Computed values

PBEsol+DMFT run on Ba2FeNbO6 (P4/mmm), P4/mmm order with 67% unlike pairs finished: maximum long-time d-shell magnetic moment in the paramagnetic phase = 4.698 μ_B, largest instantaneous d-shell magnetic moment = 4.726 μ_B